First-principles data

r2SCAN+rVV10 predicts that the band of the Hf-Cl stretch of Cl bonded to Hf (mixed with the torsion of OH bonded to Si; 2 modes per cell) at the reacting site after the step O-H* + HfCl4 → O-HfCl3* + HCl on amorphous SiO<sub>2</sub> slab bearing 4.1 OH per square nanometer of surface (slab model with a cell area of 1.5 nm²) (remark: one small patch, and a learned potential made the glass; the product may have lower forms) has an average bond length for the stretching mode of 2.307 Å and a Cartesian interatomic force constant along the bond of 15.9 eV/Å².
r2SCAN+rVV10 predicts that the band of the Ru-O stretch of O bonded to C and Ru (2 modes per cell) at the reacting site after the step W(CO)6 → W(CO)5* + CO* on bare Ru(0001) (1.0 nm² cell) (remark: the product may have lower forms) has an average bond length for the stretching mode of 2.207 Å, a Cartesian interatomic force constant along the bond of 5.1 eV/Å² and a contribution of the assigned motion to the band of 41 %.
GGA-PBEsol predicts that the band of the Hf-O stretch of O bonded to three Hf and Mo (mixed with the Hf-O stretch of O bonded to Hf and Mo; Mo-O stretch of O bonded to three Hf and Mo; one mode per cell) at the reacting site before the step O-H* + O-MoO2Cl* → (O)2MoO2* + HCl (earlier: MoO2Cl2 binds at O-H and loses Cl as HCl) on hydroxylated m-HfO<sub>2</sub>(-111) with 2.3 terminal and 2.3 bridging OH groups per nm² (slab model with a cell area of 1.3 nm²) (remark: other bonds also changed, which the equation doesn't show) has an average bond length for the stretching mode of 2.169 Å.
rev-vdW-DF2 gives the band of the C-H stretch of CH3 bonded to N (the lower in wavenumber of 2 such; 2 modes per cell) at the reacting site before the step NMe2* + H* → HNMe2 (earlier: HNMe2 dissociates at a bond to H) on bare Mo(110) (1.1 nm² cell) an average bond length for the stretching mode of 1.114 Å.
rev-vdW-DF2 gives the band of the antisymmetric Sn-H stretch of SnH2 bonded to Ge (one mode per cell) at the reacting site after the step SnH4(g) → SnH3* + H* (at neighbouring atoms of two dimers in one row (bare Si and bare Ge)) on clean Si(001)-2×1 (2.4 nm² cell) (remark: the product may have lower forms) an average bond length for the stretching mode of 1.734 Å.
r2SCAN+rVV10 gives the band of the C-C stretch of CH3 bonded to C (mixed with the twist of SiH2 bonded to N and O; Si-N stretch of NH bonded to C and Si; the 3rd highest in wavenumber of 4 such; one mode per cell) at the reacting site before the step O-SiH2(NHtBu)* + H2O → O-SiH2(OH)* + tBuNH2 (earlier: SiH2(NHtBu)2 binds at O-H and loses NHtBu as tBuNH2) on amorphous InGaZnO<sub>4</sub> slab bearing 6.9 OH per square nanometer of surface (slab model with a cell area of 1.2 nm²) (remark: one small patch, and a learned potential made the glass) an average bond length for the stretching mode of 1.531 Å, a Cartesian interatomic force constant along the bond of 16.5 eV/Å² and a contribution of the assigned motion to the band of 23 %.
r2SCAN+rVV10 predicts that the band of the antisymmetric Rh-O stretch of O bonded to three Rh (4 modes per cell) at the reacting site after the step O2 → O* + O* (O2 dissociates at its O-O bond) on pristine Rh(111) (slab model with a cell area of 1.0 nm²) (remark: the product may have lower forms) has an average bond length for the stretching mode of 1.981 Å and a Cartesian interatomic force constant along the bond of 8.8 eV/Å².
rev-vdW-DF2 predicts that the band of the N-H stretch of weakly hydrogen-bonded NH bonded to two Si (one mode per cell) at the reacting site before the step N-HfCl3* + N2H4 → N-HfCl2(NHNH2)* + HCl (earlier: HfCl4 binds at N-H and loses Cl as HCl) on β-Si<sub>3</sub>N<sub>4</sub>(0001) with 6.0 NH<sub>2</sub>/nm² and 6.0 NH/nm² (slab model with a cell area of 1.5 nm²) has an average bond length for the stretching mode of 1.034 Å.